formula & space group & system & method & result \\
\hline
MgZnO2 & P3m1 & -2.25% uniaxial strain along [11-20], other dimensions held & PBE & average nearest-neighbor distance ⟨dNN⟩ 1.979 Å; shortest Mg–X distance (X in the first shell) 1.965 Å; longest Mg bond length in the first coordination shell 1.988 Å \\
SrInGe & Pnma & same cell size and shape as SrInSn & PBEsol & average nearest-neighbor distance ⟨dNN⟩ 3.062 Å; Ge-site bond length averaged over the 9 nearest neighbours 3.260 Å \\
Ni2InBi & Pmn21 & +4.5% biaxial (010) strain at constant perpendicular cell length & PBE & average nearest-neighbor distance ⟨dNN⟩ 2.703 Å; shortest In–X distance (X in the first shell) 2.669 Å; longest In bond length in the first coordination shell 3.005 Å \\
WNbS4 & P-6m2 & +1% biaxial (0001) strain at constant perpendicular cell length & PBE+D3(BJ) & average nearest-neighbor distance ⟨dNN⟩ 2.442 Å; shortest Nb–X distance (X in the first shell) 2.456 Å; longest Nb bond length in the first coordination shell 2.456 Å \\
GeSc2SeTe3 & Imm2 & +4.5% biaxial (100) strain at constant perpendicular cell length & PBE & average nearest-neighbor distance ⟨dNN⟩ 2.780 Å; shortest Se–X distance (X in the first shell) 2.540 Å; longest Se bond length in the first coordination shell 2.910 Å \\
YHfFe4 & F-43m & same cell size and shape as ScHfFe4 & PBEsol & average nearest-neighbor distance ⟨dNN⟩ 2.556 Å; Y-site bond length averaged over the 16 nearest neighbours 2.875 Å \\
monoclinic WO3 & P21/c & -2.4% uniaxial strain along [100], other dimensions held & PBE & average nearest-neighbor distance ⟨dNN⟩ 1.811 Å; shortest O–X distance (X in the first shell) 1.778 Å; longest O bond length in the first coordination shell 2.012 Å \\
NbO2 & I41/a & -2.4% uniaxial strain along [001], other dimensions held & r2SCAN & average nearest-neighbor distance ⟨dNN⟩ 1.948 Å; shortest O–X distance (X in the first shell) 1.922 Å; longest O bond length in the first coordination shell 2.146 Å \\
V2H & I41/amd & -3% biaxial (001) strain at constant perpendicular cell length & r2SCAN & average nearest-neighbor distance ⟨dNN⟩ 1.788 Å; shortest V–X distance (X in the first shell) 1.788 Å; longest V bond length in the first coordination shell 1.788 Å \\
La2IrSn4 & Amm2 & +3% biaxial (010) strain at constant perpendicular cell length & PBEsol & average nearest-neighbor distance ⟨dNN⟩ 2.896 Å; shortest Sn–X distance (X in the first shell) 2.589 Å; longest Sn bond length in the first coordination shell 3.384 Å \\
CdSnSb2 & I-42d & +1.5% biaxial (001) strain at constant perpendicular cell length & r2SCAN & average nearest-neighbor distance ⟨dNN⟩ 2.861 Å; shortest Cd–X distance (X in the first shell) 2.860 Å; longest Cd bond length in the first coordination shell 2.860 Å \\
BN & P-6m2 & +3% biaxial (0001) strain at constant perpendicular cell length & rev-vdW-DF2 & average nearest-neighbor distance ⟨dNN⟩ 1.493 Å; shortest N–X distance (X in the first shell) 1.493 Å; longest N bond length in the first coordination shell 1.493 Å \\